crystal, space group, system, functional, remark, result
Mn3TeO8, C2/m, "N substituting for O (site 1 of 3), 6.25% N", PBEsol+DMFT, not the ground state, maximum long-time d-shell magnetic moment in the paramagnetic phase 3.836 μ_B; maximum short-time (τ = 0) d-shell moment 3.928 μ_B
Ga2RuMg, P21/c, "(010) facet, 3.7 Å film", PBEsol+DMFT, -, maximum long-time d-shell magnetic moment in the paramagnetic phase 0.138 μ_B; maximum short-time (τ = 0) d-shell moment 1.423 μ_B; effective mass enhancement 1.119
Sn2Sc6Si, P31m, "Nb incorporated on the Sc sublattice (12-fold site), 1 in 18", PBEsol+DMFT, -, maximum long-time d-shell magnetic moment in the paramagnetic phase 0.283 μ_B; maximum short-time (τ = 0) d-shell moment 1.815 μ_B
ZnPt4Fe, P4/mmm, "(110) facet, 5.8 Å film", PBEsol+DMFT, -, maximum long-time d-shell magnetic moment in the paramagnetic phase 3.058 μ_B; maximum short-time (τ = 0) d-shell moment 3.182 μ_B
TiCrCN, P4mm, "(100) facet, 10.3 Å film", PBEsol+DMFT, -, maximum long-time d-shell magnetic moment in the paramagnetic phase 2.520 μ_B; maximum short-time (τ = 0) d-shell moment 2.852 μ_B
HfNi2Si2, I4/mmm, -, PBEsol+DMFT, -, maximum long-time d-shell magnetic moment in the paramagnetic phase 0.055 μ_B; maximum short-time (τ = 0) d-shell moment 0.963 μ_B
NiMnF6, R-3, -, PBEsol+DMFT, -, maximum long-time d-shell magnetic moment in the paramagnetic phase 2.957 μ_B; maximum short-time (τ = 0) d-shell moment 3.081 μ_B
PbFe2P4O14, P-1, -, PBEsol+DMFT, not the ground state, maximum long-time d-shell magnetic moment in the paramagnetic phase 4.727 μ_B; maximum short-time (τ = 0) d-shell moment 4.752 μ_B
ordered TaW0.5Mo1.5N2, P4mm, "O incorporated on the N sublattice (site 2 of 4), 1 in 16", PBEsol+DMFT, -, maximum long-time d-shell magnetic moment in the paramagnetic phase 0.085 μ_B; maximum short-time (τ = 0) d-shell moment 1.696 μ_B
Au5Sn, R32, "Mn substituting for Au (next to 9 Au and 3 Sn), 1 in 20", PBEsol+DMFT, -, maximum long-time d-shell magnetic moment in the paramagnetic phase 3.893 μ_B; maximum short-time (τ = 0) d-shell moment 3.970 μ_B
L21 AlCo2Ta, -, -, PBEsol+DMFT, -, maximum long-time d-shell magnetic moment in the paramagnetic phase 0.498 μ_B; maximum short-time (τ = 0) d-shell moment 1.457 μ_B
CuSr2Ge2O7, P-421m, "(100) facet, 8.3 Å film", PBEsol+DMFT, -, maximum long-time d-shell magnetic moment in the paramagnetic phase 0.919 μ_B; maximum short-time (τ = 0) d-shell moment 0.976 μ_B
Ba2TiO4, P21/c, -, PBEsol+DMFT, -, maximum long-time d-shell magnetic moment in the paramagnetic phase 0.027 μ_B; maximum short-time (τ = 0) d-shell moment 1.246 μ_B
ordered MnGaAl0.75In0.25, Imm2, -, PBEsol+DMFT, -, maximum long-time d-shell magnetic moment in the paramagnetic phase 1.335 μ_B; maximum short-time (τ = 0) d-shell moment 2.296 μ_B; effective mass enhancement 2.995
CuCo4Zr, F-43m, -, PBEsol+DMFT, -, maximum long-time d-shell magnetic moment in the paramagnetic phase 0.564 μ_B; maximum short-time (τ = 0) d-shell moment 1.525 μ_B
CoVAs, -, "film with its surfaces parallel to the (110) planes, about 8 Å thick (on the ordered crystal's own axes)", PBEsol+DMFT, -, maximum long-time d-shell magnetic moment in the paramagnetic phase 0.841 μ_B; maximum short-time (τ = 0) d-shell moment 2.117 μ_B
Al2Fe3Si3, P-1, "S incorporated on the Si sublattice (11-fold site), 1 in 12", PBEsol+DMFT, -, maximum long-time d-shell magnetic moment in the paramagnetic phase 0.362 μ_B; maximum short-time (τ = 0) d-shell moment 1.640 μ_B
Mn2Cu2Ca3As4, P-3m1, -, PBEsol+DMFT, -, maximum long-time d-shell magnetic moment in the paramagnetic phase 3.912 μ_B; maximum short-time (τ = 0) d-shell moment 4.010 μ_B
distrontium copper trioxide, Immm, "C incorporated on the O sublattice (next to 2 Cu), 16.7% C", PBEsol+DMFT, -, maximum long-time d-shell magnetic moment in the paramagnetic phase 0.000 μ_B; maximum short-time (τ = 0) d-shell moment 0.519 μ_B
L12 Ni3Ge, -, "Li incorporated on the Ge sublattice, 1 in 8", PBEsol+DMFT, -, maximum long-time d-shell magnetic moment in the paramagnetic phase 0.137 μ_B; maximum short-time (τ = 0) d-shell moment 1.008 μ_B
Ag4CoSc5, P4/mmm, "(110) facet, 4.6 Å film", PBEsol+DMFT, -, maximum long-time d-shell magnetic moment in the paramagnetic phase 0.133 μ_B; maximum short-time (τ = 0) d-shell moment 1.441 μ_B; effective mass enhancement 1.036
MoAl, P4/nmm, -, PBEsol+DMFT, -, maximum long-time d-shell magnetic moment in the paramagnetic phase 0.065 μ_B; maximum short-time (τ = 0) d-shell moment 1.738 μ_B; effective mass enhancement 1.082
chalcopyrite CuBS2, -, "Mn incorporated on the Cu sublattice, 1 in 8", PBEsol+DMFT, -, maximum long-time d-shell magnetic moment in the paramagnetic phase 3.713 μ_B; maximum short-time (τ = 0) d-shell moment 3.779 μ_B
PtV2, Fmmm, "(001) facet, 5.9 Å film", PBEsol+DMFT, -, maximum long-time d-shell magnetic moment in the paramagnetic phase 1.132 μ_B; maximum short-time (τ = 0) d-shell moment 2.306 μ_B; effective mass enhancement 2.096